First-principles data

## adsorbate-free Ta(110), C atom (in C6H18HfN3; bonded to 3 H and N; C-N 1.44 Å) of the adsorbed product of the step Hf(NMe2)4 → Hf(NMe2)3* + NMe2*, surface coverage 0.81 nm⁻²
PBEsol ΔSCF on r²SCAN+rVV10 geometries results
remark: its lab check passed, but had no case like this; the product may have lower forms; the hole is probably overscreened in this small cell; a charge-transfer final state, so the main line may lie higher
EB(C 1s) (EF = 0, calibrated to one experimental line): 285.71 eV

## a-In–Ga–Zn–O with cation ratio In:Ga:Zn = 2:1:3, O atom (bonded to 1 In and 3 Zn; 2.38 Å from the defect) at an O vacancy (charge +2; the missing O was bonded to 1 Ga and 2 Zn; nearest metals Zn at 2.0 Å, Ga at 2.4 Å, Zn at 2.7 Å, Zn at 2.8 Å and Ga at 3.3 Å)
HSE06 on r²SCAN geometries results
remark: such values missed their lab check; a learned potential made the glass; includes a lasting rearrangement of the glass
¹⁷O quadrupole coupling C_Q (eQV_zz/h): 2.02 MHz

## intermediate in the aqueous cleavage of the Si-N bond of Si(OSiH3)3-NHSiH3 (a cluster model of silicon oxynitride) by HF with HCl, 3 further explicit waters, etchant at 1 mol/L, its parts already together, associative path; at this point: adduct
B3LYP-D4/C-PCM results
Si–N distance to the leaving group: 1.966 Å
new-bond length d(Si–F): 1.722 Å
∠(new ligand–central atom–leaving group): 179 degrees

## an adatom of Sn on free-standing monolayer phosphorene
dielectric-dependent range-separated hybrid r²SCAN results
remark: such values missed their lab check
ε(+1/0) − Ev: 0.98 eV
Ec − ε(+1/0): 1.17 eV
CTL (+1/0) w.r.t. vacuum: -4.78 eV
ε(0/-1) − Ev: 2.17 eV
Ec − ε(0/-1): -0.02 eV
CTL (0/-1) w.r.t. vacuum: -3.58 eV